PBE0-D3(BJ)/SMD//B3LYP-D4 gives Si nitride Si-N bond cleavage by OH⁻ (SiF3-NHSiH3 cluster, aqueous phase) (4 additional explicit water molecules, 1 M etchant, associative mechanism) (remark: this method missed its lab check; the vibrations don't confirm a saddle) an activation free energy ΔG‡ from the isolated reactants to TS1 at 25 °C (H transfer with formation of the Si-O bond) of 26.3 kJ mol⁻¹.